Formula & System & Method & Remark & Result \\
\hline
non-crystalline In-Zn oxide of metal composition In:Zn = 1:1 & O atom (bonded to 1 In and 3 Zn; 3.18 Å from the defect) at an O vacancy (charge +2; the missing O was bonded to 1 In and 3 Zn; nearest metals Zn at 1.9 Å, In at 2.1 Å, Zn at 2.2 Å, Zn at 3.1 Å and Zn at 3.2 Å) & LAK on r2SCAN geometries & such values missed their lab check; a learned potential made the glass & nuclear quadrupole coupling constant C_Q of ¹⁷O -1.16 MHz \\
Cl substituting for Si at the metastable form of the coincidence interface of tetragonal MoSi2(110) with O-terminated α-quartz SiO2(0001) & solute on an Si site 0.2 Å from the interface, one per 1.59 nm², 9:7 cell match, 19° rotation, SiO$_2$ strain 4.4% and 4% & DFT (r2SCAN) & not checked against measurements; an idealized interface, with no sites tried inside the SiO2; the partner has distorted; the clean interface may be only metastable; the host has moments that may be an artifact; the solute relaxes over 1 Å off that site & segregation energy relative to a substitutional site in bulk MoSi$_2$ (negative = favorable segregation) -4.10 eV \\
a free-standing (111) film of 5 cation layers cut from monoclinic (P21/c) Hf0.5Zr0.5O2 & Hf and Zr in alternate planes, with 1 × (O replaced by 2 F) on each face per 49 Å² cell & r2SCAN+rVV10 & not checked against measurements & mean bond length of F bound to 1 cation (at the face with the higher vacuum level) 1.92 Å; mean Bader charge of F bound to 1 cation (at the face with the higher vacuum level) -0.71 e; mean d(M–F_2c) on the higher-E$_{vac}$ face 2.14 Å; mean Bader charge q$_B$ of fluorine with 2 cation neighbours at the face where the vacuum level is higher -0.76 e; mean d(M–O_2c) on the higher-E$_{vac}$ face 1.99 Å; mean Bader charge q$_B$ of oxygen with 2 cation neighbours at the face where the vacuum level is higher -1.24 e \\
gas-phase reaction Ir(EtCp)(chd) → Ir(CH3)(chd) + cyclo[C(CH2)CHCHCHCH] & chd: 1,3-cyclohexadiene & r2SCAN+rVV10//PBE0-D3(BJ) & not checked against measurements & molar enthalpy of reaction at 298 K 326.7 kJ mol⁻¹ \\
otherwise H-terminated Si(110) & band of the bend of SiH bonded to three Si (4 modes per cell) at the reacting site after the step SiH2Cl* → SiH* + HCl(g) (at two bonded surface atoms (Si-SiH2Cl and Si-H)), in-plane cell area of 1.3 nm² & rev-vdW-DF2 & the product may have lower forms & harmonic vibrational frequency (intensity-weighted average) 601 cm-1 \\
a-InGaZnO$_4$ (low density, 5.53 g/cc) & O atom (bonded to 1 In and 3 Zn; 3.86 Å from the defect) at an O vacancy holding one H (charge +1; as H on metal; the missing O was bonded to 1 Ga and 3 Zn; nearest metals Ga at 1.9 Å, Zn at 2.1 Å, Zn at 2.7 Å, Zn at 3.3 Å and Zn at 3.4 Å) & DFT (r2SCAN) & not checked against measurements; a learned potential made the glass; without the cell's charged background, about 0.2 eV higher per unit of positive charge; with the core hole its sign may differ & initial-state ΔBE(O 1s) vs. the O mean in the defect-free film 0.46 eV; defect-induced initial-state shift in the O 1s binding energy of the same atom 0.05 eV \\
gas-phase reaction In(CH$_3$)$_3$ + CH$_3$OH → In(CH$_3$O)(CH$_3$)$_2$ + CH$_4$ & - & ωB97M-V//ωB97X-D3(BJ) & - & enthalpy change from reactants to products at 298 K -68.6 kJ mol⁻¹; molar Gibbs energy change on reaction at 100 °C and a pressure of 1 bar -58.1 kJ mol⁻¹; molar Gibbs energy change on reaction at 200 °C and a pressure of 1 bar -55.1 kJ mol⁻¹; molar Gibbs energy change on reaction at 300 °C and a pressure of 1 bar -52.0 kJ mol⁻¹; molar Gibbs energy change on reaction at 400 °C and a pressure of 1 bar -48.8 kJ mol⁻¹ \\
OH/H-terminated Ge(100)-(2×1) (one of each per dimer, all OH on the same side of the dimer row) & N atom (in C9H24HfN3; bonded to 2 C and Hf; one of 3 alike) of the adsorbed product of the step O-H* + Hf(NEtMe)4 → O-Hf(NEtMe)3* + HNEtMe, adsorbed at an areal density of 0.78/nm² & PBEsol ΔSCF on r2SCAN+rVV10 geometries & not checked against measurements; the product may have lower forms & N 1s binding energy shift vs. N bound to 2 C and Hf in gaseous TEMAH -0.52 eV \\